Simulation summary

Co2InY (space group Pmma, #51), (0 0 1) facet, 14.1 Å thick | DFT-PBEsol | work function: 4.00 eV
CrHf2Mn3 (space group R-3m, #166), neutral Cr vacancy, cell size N_atoms = 24 | DFT-PBEsol | density of states within about 0.4 eV of the Fermi level: 1.188 states/eV per atom | spin polarisation near the Fermi level: 10.85 % | net spin moment of the cell: 3.941 μB | largest spin moment on one atom: 0.508 μB
Al6PtRh5 (space group C2/m, #12), substitutional Ge on the Al site (next to 6 Al, 2 Pt and 6 Rh), sublattice concentration 1/18 | DFT-PBEsol | density of states within about 0.4 eV of the Fermi level: 0.312 states/eV per atom
Cd3Mg2Se5TeZn (space group Cm, #8) | DFT-HSE06 | mean distance from Zn to its 4 nearest neighbours: 2.510 Å | mean distance from Mg to its 4 nearest neighbours: 2.649 Å
Pb6SSe3Te2 (space group C2/m, #12) | DFT-HSE06 | volume: 30.5 Å³/atom
Au2CuTi (space group P4/mmm, #123), substitutional Hg on the Au site, sublattice concentration 1/16 | BEEF-vdW (remark: doubtful: it includes the strain energy of another functional's geometry) | substitution energy: 0.90 eV
Al3Ge2NiY3 (space group P31m, #157) | DFT-HSE06 | density of states within about 0.4 eV of the Fermi level: 0.381 states/eV per atom
AgCl6Cs2Pb (space group I4/m, #87), neutral Ag-on-Cl antisite defect, cell size N_atoms = 40 | DFT-HSE06 | density of states within about 0.4 eV of the Fermi level: 0.127 states/eV per atom
CaSbSc (space group I4/mmm, #139), neutral Sc vacancy, cell size N_atoms = 30 | vdW-DF3-opt2 | density of states within about 0.4 eV of the Fermi level: 0.907 states/eV per atom
IrO6PoRb (space group P312, #149) | DFT-PBEsol (remark: doubtful: the gap is so narrow that the bands may be crossed or inverted) | calculated band gap: 0.12 eV
Ge2Mn2Zr (space group I4/mmm, #139) | DFT-PBEsol | net magnetic moment: 0.82 μB/atom
COTi2, film, in (110) orientation,, about 8 Å thick, with manganese in place of the outermost titanium | DFT-HSE06 (remark: doubtful: the result may owe much to the strain of another method's geometry) | largest spin moment on one atom: 3.274 μB
As2BiSeY4 (space group P2/m, #10), neutral As vacancy (site 1 of 2), cell size N_atoms = 32 | DFT-HSE06 | density of states within about 0.4 eV of the Fermi level: 0.271 states/eV per atom
AsGa3P2 (space group C2/m, #12), (1 0 0) facet, 11.8 Å thick | OFR2 (remark: doubtful: it includes the strain energy of another functional's geometry) | surface energy: 0.80 J/m2
AuInZr (space group F-43m, #216) | MACE-MPA-0 (machine-learned potential) | volume: 23.2 Å³/atom
Al3N6Sc2Y (space group P-3m1, #164), substitutional Cd on the Sc site, sublattice concentration 1/8 | DFT-r2SCAN | net spin moment of the cell: 0.922 μB | largest spin moment on one atom: 0.115 μB